r2SCAN+U ΔSCF, scaled to measurement run on strontium thioaluminate (SrAl₂S₄) (P2₁) finished: energy of Eu²⁺'s lowest 4f-5d absorption = 2.94 eV, energy of Eu²⁺'s 5d-4f emission = 2.75 eV
r2SCAN+U ΔSCF, scaled to measurement run on KBBr₄ (P4/nbm) finished: energy of Eu²⁺'s lowest 4f-5d absorption = 3.23 eV
r2SCAN+U ΔSCF, scaled to measurement run on cubic perovskite rubidium magnesium fluoride finished: energy of Eu²⁺'s lowest 4f-5d absorption = 3.84 eV
r2SCAN+U ΔSCF, scaled to measurement run on potassium fluorosilicate (K₂SiF₆) (P3̄m1) finished: energy of Eu²⁺'s lowest 4f-5d absorption = 3.93 eV
r2SCAN+U ΔSCF, scaled to measurement run on NaLiS (P4/nmm) finished: energy of Eu²⁺'s lowest 4f-5d absorption = 2.60 eV, energy of Eu²⁺'s 5d-4f emission = 2.37 eV
r2SCAN+U ΔSCF, scaled to measurement run on Na3B7O12 (I-43d) finished: energy of Eu²⁺'s lowest 4f-5d absorption = 2.82 eV, energy of Eu²⁺'s 5d-4f emission = 2.57 eV
r2SCAN+U ΔSCF, scaled to measurement run on witherite (BaCO3) (Pnma) finished: energy of Eu²⁺'s lowest 4f-5d absorption = 2.91 eV, energy of Eu²⁺'s 5d-4f emission = 2.29 eV